Calculated properties

Pt12Si5 (P4/n, No. 85) by r²SCAN → mean Bader charge (Pt) -0.64 e, mean Bader charge (Si) 1.53 e
TiPd2Pt (Cmcm, No. 63) by r²SCAN → mean Bader charge (Ti) 1.63 e, mean Bader charge (Pd) -0.39 e, mean Bader charge (Pt) -0.85 e
Pd2Au13 (P-1, No. 2) by r²SCAN → mean Bader charge (Pd) 0.08 e, mean Bader charge (Au) -0.01 e
Cr3Mn (Immm, No. 71) by r²SCAN → mean Bader charge (Cr) 0.04 e, mean Bader charge (Mn) -0.12 e